{"formula": "NaTaO3", "sg": "Imma", "xc": "r2SCAN+rVV10, averaged at 300 K", "avg. mh* [m0]": 1.834}